rhombohedral LiInHfBr6 [R3], gap: HSE06, wavelength: 589, thickness: 500
functional: r²SCAN with independent particles and HSE06's gap
independent-particle electronic dielectric constant: 4.02

RbAuCl3 [C2/m]
functional: r²SCAN+rVV10 with independent particles and HSE06's gap
independent-particle electronic dielectric constant: 8.24
polarization anisotropy of the absorption onset: 0.93 eV

K4BeP2 [R-3m]
functional: r²SCAN+rVV10 with independent particles and r²SCAN+rVV10's gap
independent-particle electronic dielectric constant: 4.76
polarization anisotropy of the absorption onset: 0.10 eV

rhombohedral Ba2NCl [R-3m]
functional: an independent-particle absorption spectrum (r²SCAN+rVV10, shifted to HSE06's gap)
independent-particle electronic dielectric constant: 4.69
independent-particle birefringence Δn in the long-wavelength limit: 0.023
long-wavelength refractive index (IPA): 2.17
polarization anisotropy of the absorption onset: 0.33 eV
calculated offset of the absorption edge above E_g: 0.43 eV